With HSE06 with r2SCAN's spin-orbit shift, we obtain for monolayer PtSeTe stacked on monolayer SnS2 (remark: unreliable, as it has next to no gap) a computed band gap Eg of SnS2 of 2.457 eV and a computed band gap Eg of PtSeTe of 1.131 eV.
Calculations on the hexagonal SrP(10-10)/cubic Mg2GeO4(110) interface with r2SCAN+rVV10 with HSE06 band edges yield a valence band discontinuity ΔEv (positive if higher in SrP) of 3.74 eV and a conduction band discontinuity ΔEc (positive if higher in SrP) of -0.37 eV.